HSE06 run on 4H-silicon carbide, Fe_{Si} defect, 4H polytype, hexagonal silicon site, q = +2, 2 unpaired spins (remark: from a small supercell, whose images affect the defect strongly) finished: on-site force constant of Fe along the softest direction = 18.7 eV/Å², on-site force constant of Fe along the intermediate principal axis = 19.1 eV/Å², on-site spring constant k_max of iron in the direction of greatest stiffness = 19.1 eV/Å²